| Formula | Symmetry | Theory | Result | experimental value |
|---|---|---|---|---|
| TlSe-type InGaTe2 | I4/mcm | DFT (PBE) | mass density 5.84 g/cm^3; E$_{compound}$ − E$_{competing}$ phases 59 meV atom⁻¹; cohesive energy of the solid 2.74 eV per atom; density of states at the Fermi level 0.06 per eV per atom | - |
| orthorhombic CsNaNi$_2$F$_6$ | Amm2 | r2SCAN+rVV10 | mass density 4.92 g/cm^3; E$_{compound}$ − E$_{competing}$ phases 56 meV atom⁻¹; cohesive energy of the solid 4.27 eV per atom | - |
| trigonal Mn$_2$VF$_6$ | P-31m | r2SCAN meta-GGA | mass density 4.09 g/cm^3; cohesive energy of the solid 4.73 eV per atom | - |
| rhombohedral NaFe$_3$O$_6$ | R3 | r2SCAN meta-GGA | mass density 4.75 g/cm^3; E$_{compound}$ − E$_{competing}$ phases 59 meV atom⁻¹; cohesive energy of the solid 4.75 eV per atom | - |
| tetragonal Mn$_5$Fe$_2$Se$_8$ | I-4m2 | r2SCAN+rVV10 | mass density 4.67 g/cm^3; E$_{compound}$ − E$_{competing}$ phases 47 meV atom⁻¹; cohesive energy of the solid 3.94 eV per atom | - |
| rutile-type IrO$_2$ | - | r2SCAN meta-GGA | mass density 11.70 g/cm^3; cohesive energy of the solid 5.22 eV per atom; density of states at the Fermi level 0.469 per eV per atom | density 11.66 g/cm³ (tetragonal), cohesive energy 4.6736 eV per atom (tetragonal, 0 K) |
| AcPtGe | I41md | r2SCAN meta-GGA | mass density 11.11 g/cm^3; E$_{compound}$ − E$_{competing}$ phases -67 meV atom⁻¹; cohesive energy of the solid 5.53 eV per atom; density of states at the Fermi level 0.57 per eV per atom | - |
| tetragonal Cs$_2$MnBrCl$_4$ | P4/mmm | r2SCAN+U | mass density 3.15 g/cm^3; E$_{compound}$ − E$_{competing}$ phases 42 meV atom⁻¹ | - |
| orthorhombic Cs$_5$GdS$_4$ | Cmc2$_1$ | DFT (PBE) | mass density 3.45 g/cm^3; E$_{compound}$ − E$_{competing}$ phases 9 meV atom⁻¹; cohesive energy of the solid 3.30 eV per atom | - |
| BiSCl | Pnma | DFT (PBE) | mass density 5.11 g/cm^3; E$_{compound}$ − E$_{competing}$ phases -16 meV atom⁻¹; cohesive energy of the solid 3.02 eV per atom | density 6.04 g/cm³ (298 K, X-ray) |
| cubic ReP | P2$_1$3 | DFT (PBE) | mass density 12.56 g/cm^3; E$_{compound}$ − E$_{competing}$ phases 82 meV atom⁻¹; cohesive energy of the solid 5.95 eV per atom | ReP (phase not stated): density 12 g/cm³ |
| rhombohedral K$_2$Sn(OH)$_6$ | R32 | r2SCAN+rVV10 | mass density 3.14 g/cm^3; E$_{compound}$ − E$_{competing}$ phases 43 meV atom⁻¹; cohesive energy of the solid 3.88 eV per atom | K2Sn(OH)6 (R-3): density 3.197 g/cm³ (298 K) |